Computed values

tetragonal ordered Zn0.5Hg0.5Se in P-4m2, No. 115 | PBEsol+D3(BJ) | calculated smallest direct gap 0.208 eV
triclinic C8H8OS2 in P-1, No. 2, +1.5% biaxial strain in (001), no Poisson relaxation | rVV10 | calculated smallest direct gap 1.960 eV
rhombohedral GeS8Sc4Sn in R3m, No. 160, same cell size and shape as SnGeSc4Se8 | HSE06 hybrid DFT | calculated smallest direct gap 2.053 eV | hole mass (harmonic mean over directions) 1.122 m_e
ZrPtS4 in P2/m, -0.5% uniaxial strain along [001] | GW (G₀W₀@HSE06) | calculated smallest direct gap 2.152 eV
tetragonal F8Na2U in I4/mmm, No. 139, biaxially strained by +1.2% in the (001) plane | DFT (PBEsol) | calculated smallest direct gap 2.792 eV
monoclinic F4H2K3Lu in C2/m, No. 12 | AM05 | calculated smallest direct gap 4.329 eV
C4H2N2O4 in P21/c, at 3 GPa | rVV10 | calculated smallest direct gap 1.981 eV
orthorhombic AlGaN3Y in Imm2, No. 44 | HSE06 hybrid DFT | calculated smallest direct gap 2.643 eV
rhombohedral AlNaO6PbSn in R3, No. 146 | DFT-LDA | calculated smallest direct gap 1.207 eV
triclinic C6H12N4O8Ge in P-1, No. 2 | HSE06+D3(BJ) (remark: doubtful: the cell isn't fully relaxed) | calculated smallest direct gap 4.941 eV | hole mass (harmonic mean over directions) 7.019 m_e | shear modulus (Hill average) 3.73 GPa | Young's modulus (Hill average) 9.77 GPa | Poisson's ratio (Hill average) 0.309
tetragonal MgPb2Te4Zn in I-4, No. 82 | DFT (PBEsol) | calculated smallest direct gap 1.438 eV
orthorhombic ordered GeSe0.25Te0.75 in Pmc2_1, No. 26, biaxially strained by -1.5% in the (001) plane | GW (G₀W₀@r²SCAN) | calculated smallest direct gap 0.520 eV